Crystal & Space group & System & Method & Remark & Result & observed \\
\hline
Ge3NiPt5 & Amm2 & external pressure of 9 GPa & DFT (r2SCAN) & - & longest distance from Ge to its first shell of neighbours 2.894 Å; change in volume -4.194 % & - \\
S2Sc2Se & Immm & - & DFT-PBEsol & - & static dielectric constant 20.8 & - \\
LiO3Ta & Pm-3m & - & DFT (r2SCAN) & - & Poisson's ratio (Hill average) 0.275; longitudinal speed of sound in a polycrystal 7.520 km/s; transverse speed of sound in a polycrystal 4.190 km/s; elastic Debye temperature 604.4 K & LiO3Ta (R3c): longitudinal speed of sound 6.2 km/s (single crystal), transverse speed of sound 3.6 km/s, Debye temperature 504 K (from elastic constants, tantalum-rich crystal); LiO3Ta (trigonal, R3c): Poisson's ratio 0.207 (298 K, Hill average of single-crystal elastic constants) \\
MgRu4Ti3 & R-3m & under biaxial strain of +1% in the (0001) plane & DFT (LDA) & - & calculated band gap 0.00 eV & - \\
Co2MoNi & I-4m2 & - & EAM (force field) & without LO-TO splitting & highest zone-center phonon frequency 284 cm-1 & - \\
Ba3CdGa3Sr3Zn2 & Imm2 & - & PET-OMAD-S (machine-learned potential) & - & volume 30.7 Å³/atom & - \\
F6NNaRb2 & Fm-3m & - & DFT (LDA) & - & mean electron effective mass 1.37 m_e & - \\
Ge4HfPt4Zr2 & Immm & in the HfZr2Ni4Ge4 lattice & HISS & - & density of states within about 0.4 eV of the Fermi level 0.162 states/eV per atom & - \\
CuMgRbTe2 & I-4m2 & uniaxial strain ∥ [110]: +1% & DD-RSH-CAM & - & calculated smallest direct gap 3.112 eV & - \\
Hg2Mg2S3Te & Cm & - & DFT-PBEsol & - & volume 26.3 Å³/atom & - \\
ZrNb3Ru & R3m & - & DFT (LDA) & - & density of states within about 0.2 eV of the Fermi level 0.914 states/eV per atom & - \\
wolframite-type InNbO4 & - & - & DFT (r2SCAN) & - & shortest distance from Nb to its first shell of neighbours 1.884 Å; longest distance from Nb to its first shell of neighbours 2.156 Å & - \\